DFT results

gaseous nBu, name: butyl radical | r2SCAN-D4//ωB97X-D3(BJ) (remark: not checked against measurements; the ion is at best metastable) | VDE (anion): 0.26 eV
gaseous SiHF2Cl, name: chlorodifluorosilane | r2SCAN-D4//ωB97X-D3(BJ) (remark: not checked against measurements; the ion is at best metastable) | VDE (anion): 2.44 eV
gaseous ZrS, name: zirconium monosulfide | r2SCAN-D4//ωB97X-D3(BJ) (remark: not checked against measurements) | VDE (anion): 1.21 eV
gaseous WOI, name: iodooxotungsten | CCSD(T)//ωB97X-D3(BJ) (remark: not checked against measurements; a ground state's spin is unsure; probably a little low, as the bonds to iodine come out too short) | VDE (anion): 1.96 eV
gaseous BCl2(NEtMe), name: dichloro(ethylmethylamino)borane | B2GP-PLYP-D3(BJ)//ωB97X-D3(BJ) (remark: not checked against measurements; the ion is at best metastable) | VDE (anion): 0.61 eV
gaseous TaEtCl, name: chloro(ethyl)tantalum | CCSD(T)//ωB97X-D3(BJ) (remark: not checked against measurements; a ground state's spin is unsure) | VDE (anion): 1.34 eV
gaseous CF3CN, name: trifluoroacetonitrile | PBE0-D3(BJ)//ωB97X-D3(BJ) (remark: not checked against measurements) | VDE (anion): 1.37 eV
gaseous AlF3(SMe2), name: (dimethyl sulfide)trifluoroaluminium | ωB97M-V//ωB97X-D3(BJ) (remark: not checked against measurements; spin-contaminated) | VDE (anion optimizes to a loose complex of fragments): 4.63 eV